DFT results

rhombohedral Y₂Fe₃Al [R3̄m, no. 166], neutral Fe-on-Al antisite defect, 24-atom cell by r²SCAN (remark: doubtful) → total spin magnetic moment of the cell 23.97 Bohr magnetons
tetragonal Zr₆AuAg [I4/mmm, no. 139] by GAM (remark: doubtful: it includes the strain energy of another functional's geometry) → E_form -0.07 eV per atom
monoclinic ordered Cd₀.₂Zn₀.₈Te [Cm, no. 8] by HSE06 → lattice parameter along the a axis 14.60 Å, unit-cell parameter b 4.397 Å, c-axis length 10.79 Å, ρ_calc 5.567 g/cm³, average nearest-neighbour interatomic distance 2.677 Å, interaxial angle β in the conventional cell 119.4 deg
CoIn5 [I4/mcm], (100) surface, 10.4 Å film by HSE06 (remark: doubtful: it includes the strain energy of another functional's geometry) → surface energy σ 0.58 J m-2
Ag6InAl [R-3], (11-20) surface, 11.5 Å film by HSE06 → computed electronic band gap 0.00 eV
monoclinic Sb₃AsTe₃ [C2/m, no. 12], neutral Sb-on-As antisite defect, 42-atom cell, from the pure elements by optPBE-vdW (remark: doubtful: it includes the strain energy of another functional's geometry) → defect formation energy -0.15 eV
monoclinic In₂ZrF₆(010) slab [C2/m, no. 12], 15.5 Å film by r²SCAN → surface energy σ 0.15 J m-2
trigonal CdHgSSe [P3m1, no. 156] by SG4 → E_form -0.34 eV per atom
monoclinic Al₂Ge₂O₇(001) slab [C2/c, no. 15], 13.7 Å film by SCAN (remark: doubtful: it includes the strain energy of another functional's geometry) → surface energy σ 1.48 J m-2
Ru3Co2Ni2 [Cm], (010) surface, 5.1 Å film by HSE06 (remark: doubtful: it includes the strain energy of another functional's geometry) → surface energy σ 2.26 J m-2
trigonal GST147 by r²SCANh (remark: doubtful) → computed max. energy gap near E_F 0.658 eV, computed highest occupied to lowest unoccupied eigenvalue gap 0.658 eV [measured: GeSb4Te7 (amorphous): optical gap = 0.5 eV (film, optical transmission)]
tetragonal CrCu₈(001) slab [I4/mmm, no. 139], 7.3 Å film by r²SCAN → surface energy σ 1.71 J m-2